Calculated properties

* non-crystalline Si3N4 with 4.3 surface NH2 and 4.3 surface NH per square nanometer, reaction N-H* + HfCl4 → N-HfCl3* + HCl at a full inhibitor layer of benzenethiol (bound by PhSH + NH2* → C6H5S* + NH3; 3.4 per nm²), less one molecule per cell,, 1.16 nm² of surface per supercell: rev-vdW-DF2//r2SCAN+rVV10 (remark: not checked against measurements; its edge-sharing tetrahedra may be unusually reactive; one patch of a glass that a learned potential made; the slab has a lower form) transition-state energy relative to the separated reactants 0.31 eV, energy barrier with respect to the adsorbed state 1.45 eV, ΔETS, inhibited minus uninhibited surface, each at its best site 1.38 eV, reaction energy from the separated reactants to the adsorbed products -0.22 eV, reaction energy from the separated reactants to the separated products 0.19 eV
* clean Ru(0001) surface, reaction HfCp(NMe2)3 → C11H22HfN3* + H* (by C-H scission; HfCp(NMe2)3 = (cyclopentadienyl)tris(dimethylamido)hafnium) at a full inhibitor layer of 2,2,6,6-tetramethyl-3,5-heptanedione (enol) (bound by Hthd → C11H19O2* + ½ H2; 1.9 per nm²), 1.57 nm² of surface per supercell: r2SCAN+rVV10 (remark: not checked against measurements) transition-state energy relative to the separated reactants 1.43 eV, energy barrier with respect to the adsorbed state 2.14 eV, ΔETS, inhibited minus uninhibited surface, each at its best site 4.49 eV
* amorphous HfO2 with 6.7 OH/nm², reaction [C4H9O3P]H* + HfI4 → [C4H9O3P]HfI3* + HI at a full inhibitor layer of butylphosphonic acid (bound by BuPO3H2 + OH* → PC4H10O3* + H2O; 3.3 per nm²), less one molecule per cell,, 1.19 nm² of surface per supercell: r2SCAN+rVV10 (remark: not checked against measurements; one patch of a glass that a learned potential made) transition-state energy relative to the separated reactants -0.62 eV, energy barrier with respect to the adsorbed state 0.90 eV, reaction energy from the separated reactants to the adsorbed products -1.94 eV, reaction energy from the separated reactants to the separated products -1.24 eV
* clean W(110) surface, reaction Hf(NMe2)4 → Hf(NMe2)3* + NMe2* (Hf(NMe2)4 = tetrakis(dimethylamido)hafnium) at a full inhibitor layer of 3-hexyne (bound by hexyne → C6H9* + ½ H2; 3.4 per nm²), 1.48 nm² of surface per supercell: rev-vdW-DF2//r2SCAN+rVV10 (remark: not checked against measurements; from a constrained structure, not a true saddle) transition-state energy relative to the separated reactants 3.14 eV, energy barrier with respect to the adsorbed state 3.76 eV, ΔETS, inhibited minus uninhibited surface, each at its best site 6.14 eV
* amorphous SiO2 with 4.1 OH per nm², reaction O-H* + Hf(MeCp)2Me(OMe) → O-Hf(MeCp)2Me* + MeOH (Hf(MeCp)2Me(OMe) = methoxo(methyl)bis(methylcyclopentadienyl)hafnium) at a full inhibitor layer of butylphosphonic acid (bound by BuPO3H2 + OH* → PC4H10O3* + H2O; 3.4 per nm²), 1.45 nm² cell: ωB97M-V//r2SCAN+rVV10 (remark: not checked against measurements; a higher saddle may lie on the way; a spectator ligand has slipped on or left its metal; an unconfirmed saddle; one patch of a glass that a learned potential made; the slab has a lower form) transition-state energy relative to the separated reactants 2.05 eV, energy barrier with respect to the adsorbed state 3.21 eV, ΔETS, inhibited minus uninhibited surface, each at its best site 2.97 eV
* bare TiN(100), reaction Zr(NMe2)4 → C8H23N4Zr* + H* (by C-H scission, on the surface's metal atoms; Zr(NMe2)4 = tetrakis(dimethylamido)zirconium) at a full inhibitor layer of butanethiol (bound by BuSH → C4H9S* + ½ H2; 5.6 per nm²), 1.78 nm² cell: optB88-vdW//r2SCAN+rVV10 (remark: not checked against measurements; from a constrained structure, not a true saddle; the inhibitors move aside, over an unknown barrier; the reference layer relaxed to a lower form) transition-state energy relative to the separated reactants 4.31 eV, energy barrier with respect to the adsorbed state 5.06 eV, ΔETS, inhibited minus uninhibited surface, each at its best site 6.30 eV
* clean Cu(111) surface, reaction [C2H5S]* + Ru(EtCp)2 → EtCp* + [C2H5S]Ru(EtCp) (Ru(EtCp)2 = bis(ethylcyclopentadienyl)ruthenium) at a full inhibitor layer of ethanethiol (bound by EtSH → C2H5S* + ½ H2; 6.1 per nm²), 1.48 nm² of surface per supercell: r2SCAN+rVV10 (remark: not checked against measurements; a higher saddle may lie on the way; a surface atom is drawn up, over an unknown barrier; an inhibitor lifts off the surface, over an unknown barrier; from a constrained structure, not a true saddle) transition-state energy relative to the separated reactants 3.80 eV, energy barrier with respect to the adsorbed state 4.29 eV
* amorphous Al2O3 with 7.2 OH/nm², reaction Ru(tmm)(CO)3 → Ru(tmm)(CO)2* + CO (Ru(tmm)(CO)3 = tricarbonyl(trimethylenemethane)ruthenium) at a full inhibitor layer of ethanol (bound by EtOH + OH* → C2H5O* + H2O; 5.4 per nm²), 1.11 nm² of surface per supercell: ωB97M-V//r2SCAN+rVV10 (remark: not checked against measurements; from a constrained structure, not a true saddle; one patch of a glass that a learned potential made; the slab has a lower form) transition-state energy relative to the separated reactants 3.90 eV, energy barrier with respect to the adsorbed state 4.55 eV, ΔETS, inhibited minus uninhibited surface, each at its best site 3.19 eV
* Si44N62H26 supercell representing amorphous SiN:H with 20 at% H, reaction Si-H + H2 → Si-H + H2 of one molecule with one Si-H bond, one representative 1.47 Å bond, attacked Si coordinated by 1 H and 3 N, leaving H by 1 Si: rev-vdW-DF2 on r2SCAN+rVV10 geometries (remark: barely checked against measurements; the glass is a bond-switching model; other bonds change too; probably about 0.2 eV too low, to judge by coupled cluster on molecules) ΔE‡ (relative to the separated gas molecule and glass) 2.61 eV, Ea (from the molecule's lowest state next to the bond) 2.63 eV
* clean (001) surface of C54-TiSi2, reaction MoO2Cl2 → MoO2Cl* + Cl* at a full inhibitor layer of ethanol (bound by EtOH → C2H5O* + H*; 5.1 per nm²), less one molecule per cell,, 1.57 nm² of surface per supercell: rev-vdW-DF2//r2SCAN+rVV10 (remark: not checked against measurements; an unconfirmed saddle; other bonds change too; the inhibitors move aside, over an unknown barrier; the slab has a lower form) transition-state energy relative to the separated reactants -0.96 eV, energy barrier with respect to the adsorbed state 0.62 eV
* Si(111), with one H on each top Si atom, etch step (*Si)GeBr3 + H(g) → *Si• + GeHBr3(g) (H• breaking the last Ge-Si back bond, from the Ge side), 1.15 nm² cell: r2SCAN+rVV10 (remark: this method missed its lab check on barriers; semilocal DFT tends to lower or remove radicals' barriers; the saddle covers only a later part of the step) transition-state energy relative to the separated reactants -0.14 eV
* borophosphosilicate glass (Si28B6P4O75, B:P:Si = 3:2:14), reaction B-O + H2 → B-H + H-O of one molecule with one B-O bond, for cleavage of one typical 1.35 Å bond between the B under attack (bound to 3 O) and the departing O (bound to 1 B and 1 Si, bond angle 149°): rev-vdW-DF2 on r2SCAN+rVV10 geometries (remark: barely checked against measurements; the glass is a bond-switching model; probably about 0.2 eV too low, to judge by coupled cluster on molecules; the attacked bond doesn't fully break) ΔE‡ (relative to the separated gas molecule and glass) 2.10 eV, Ea (from the molecule's lowest state next to the bond) 2.16 eV
* organosilicate glass (SiCOH) with one methyl group to three Si (modelled as Si30C10O55H30), reaction Si-CH3 + H2O → Si-OH + CH4 of one molecule with one Si-CH3 bond, at one 1.83 Å bond picked as typical, with the attacked Si bonded to O at 1.61, O at 1.63, O at 1.65 and C at 1.83 Å, and the leaving C to 3 H and 1 Si at angles of 110°, 111° and 112° to the bond: r2SCAN+rVV10 (remark: barely checked against measurements; the glass is a bond-switching model; probably about 0.2 eV too low, to judge by coupled cluster on molecules) ΔE‡ (relative to the separated gas molecule and glass) 1.70 eV, Ea (from the molecule's lowest state next to the bond) 2.14 eV